First-principles data

formula; space group; case; functional; remark; result
Mn3AuN; P-4m2; +3% biaxial strain in the (110) plane, other dimensions held; MACE-MPA-0 (machine-learned potential); -; "strain energy per atom 19.67 meV per atom; mean in-plane stress (negative in compression) 7.796 GPa"
triclinic Cd4ZnS4Se; P1; -1.5% [010] uniaxial strain, lateral dimensions fixed; PBEsol; -; "strain energy per atom 1.951 meV per atom; uniaxial tensile stress (negative in compression) -1.429 GPa"
wurtzite-stannite copper zinc germanium selenide; -; -1.6% (100) biaxial strain; vdW-DF2; -; "strain energy per atom 3.614 meV per atom; mean in-plane stress (negative in compression) -1.432 GPa"
orthorhombic Ni2Pt2CoFe3; Pmmm; under uniaxial strain of -1.5% in the [100] direction; MACE-MPA-0 (machine-learned potential); -; "strain energy per atom 1.431 meV per atom; uniaxial tensile stress (negative in compression) -2.412 GPa"
CsK2AsO4; I-42m; -0.5% uniaxial strain along [110]; MACE-MPA-0 (machine-learned potential); -; "strain energy per atom 0.027 meV per atom; uniaxial tensile stress (negative in compression) -0.079 GPa"
trigonal Ga3In5Se7S; P3m1; +0.8% (0001) biaxial strain; r²SCAN+D3(BJ); -; "strain energy per atom 0.965 meV per atom; mean in-plane stress (negative in compression) 0.767 GPa"
SC16 GaAs; Pa-3; -4.5% uniaxial strain along [111]; PBEsol; -; "strain energy per atom 15.16 meV per atom; uniaxial tensile stress (negative in compression) -5.202 GPa"
hexagonal Mn3N; P6_322; -0.8% (10-10) biaxial strain; SevenNet-l3i5 (machine-learned potential); -; "strain energy per atom 1.236 meV per atom; mean in-plane stress (negative in compression) -2.335 GPa"
Te; P3121; +2.4% uniaxial strain along [0001], other dimensions held; r²SCAN-L; -; "strain energy per atom 3.488 meV per atom; uniaxial tensile stress (negative in compression) 1.306 GPa"
cubic Ni7Ta; Fm-3m; under uniaxial strain of +3% in the [110] direction; r²SCAN; doubtful; "strain energy per atom 6.627 meV per atom; uniaxial tensile stress (negative in compression) 6.109 GPa"
tetragonal Au6PdMg; I4/mmm; -0.8% (001) biaxial strain; PBEsol; doubtful; strain energy per atom 0.797 meV per atom
WRuCu; I4mm; +1% biaxial strain in the (110) plane; MACE-MPA-0 (machine-learned potential); -; "strain energy per atom 4.169 meV per atom; mean in-plane stress (negative in compression) 4.725 GPa"
monoclinic Zr2SrBaAs4O16; C2/m; +3.6% [010]/[001] shear strain; r²SCAN; -; "strain energy per atom 1.882 meV per atom; τ 1.072 GPa"
orthorhombic Sn3CuAgAu7; Imm2; under uniaxial strain of -1.2% in the [010] direction; MACE-MPA-0 (machine-learned potential); -; "strain energy per atom 0.227 meV per atom; uniaxial tensile stress (negative in compression) -0.314 GPa"
rhombohedral phosphorus; R-3m; under uniaxial strain of -1.2% in the [0001] direction; rVV10; -; "strain energy per atom 0.363 meV per atom; uniaxial tensile stress (negative in compression) -0.347 GPa"
trigonal SiBi4Te7; P-3m1; +1.5% biaxial (0001) strain at constant perpendicular cell length; rev-vdW-DF2; -; "strain energy per atom 3.947 meV per atom; mean in-plane stress (negative in compression) 1.248 GPa"
orthorhombic TiBr2I2; Cmmm; +1.8% [001]/[100] shear strain; rev-vdW-DF2; -; "strain energy per atom 0.210 meV per atom; τ 0.117 GPa"
rhombohedral Sn2GeSi; R-3m; -1.2% (11-20) biaxial strain; PBEsol; doubtful; strain energy per atom 2.473 meV per atom
tetragonal InRu4Zr5; P4/mmm; under uniaxial strain of +2.4% in the [100] direction; r²SCAN; -; "strain energy per atom 7.855 meV per atom; uniaxial tensile stress (negative in compression) 5.458 GPa"
monoclinic Sn4CdMgO6; Pm; +1% (001) biaxial strain; MACE-MPA-0+D3(BJ) (machine-learned potential); -; "strain energy per atom 0.355 meV per atom; mean in-plane stress (negative in compression) 0.338 GPa"
orthorhombic GaIn4AsSb4; Imm2; -1.6% (001) biaxial strain; PBEsol; doubtful; strain energy per atom 3.484 meV per atom
beta-tin monosulfide; Cmcm; +2% biaxial (010) strain at constant perpendicular cell length; MACE-MPA-0 (machine-learned potential); -; "strain energy per atom 6.060 meV per atom; mean in-plane stress (negative in compression) 1.803 GPa"
triclinic C18H4Cl4As4S4; P-1; under uniaxial strain of -1.5% in the [001] direction; r²SCAN+D4; -; "strain energy per atom 0.303 meV per atom; uniaxial tensile stress (negative in compression) -0.404 GPa"
trigonal HgAsSb; P3m1; -1% (0001) biaxial strain; PBEsol; doubtful; strain energy per atom 1.134 meV per atom